| formula | symmetry | method | calculated bandgap [eV] |
|---|---|---|---|
| BaRuS2O8 | P-3 | HSE06 hybrid DFT | 4.05 |
| Mg4Cd4Se3S5 | P-4m2 | LAK | 1.83 |
| K8Zn4Ge4O17 | P21 | HSE06 hybrid DFT | 4.56 |
| TiWO10P2 | Pmn21 | r2SCAN+U | 2.81 |
| LaIr3B | Cm | r2SCAN meta-GGA | 0.00 |
| lutetium gallium oxide LuGaO3 | P63cm | HSE06 hybrid DFT | 4.58 |
| CuNaK2GeSi3 | Pmn21 | HSE06 hybrid DFT | 0.94 |
| scandium tungsten nitride Sc6WN8 | R-3m | HSE06 hybrid DFT | 1.63 |